3C-SiC, Be_{Si}, q = -1, 1 unpaired spin, defect density 1e20 cm⁻³, RTA at 300 K without phonon-carrier scattering
functional: PBEsol (partly with r2SCAN force constants) + T-matrix and Boltzmann transport
remark: the same calculation in r2SCAN missed its lab check on dopants that give free carriers; the defect's scattering is probably a little low; leaves out scattering by the defect's spin or reorientation; may not be converged in the phonon mesh; from a small supercell, whose images affect the defect strongly; sensitive to a small gap between the defect's levels
ν at 50% cumulative κL: 3.9 THz
phonon mean-free-path threshold below which 50% of heat conduction occurs: 700 nm